amorphous indium-zinc oxide (2:1 In:Zn), O atom (bonded to 3 In and 1 Zn; to 2 In and 1 Zn without the defect; 3.35 Å from the defect) at interstitial H (charge -1; as a hydroxyl; nearest metals Zn at 2.3 Å, In at 2.5 Å, In at 2.7 Å, In at 2.8 Å and In at 2.9 Å)
functional: DFT-r2SCAN
remark: not checked against measurements; a learned potential made the glass; it may ionize in a larger cell; metals trap two of the electrons, and in HSE06 such forms are almost never as stable as charge +1; without the cell's charged background, about 0.2 eV higher per unit of positive charge; with the core hole its sign may differ
initial-state O 1s binding energy relative to the average for oxygen in the defect-free film: -0.18 eV
initial-state O 1s core-level binding energy shift relative to the same atom in the defect-free structure: -0.13 eV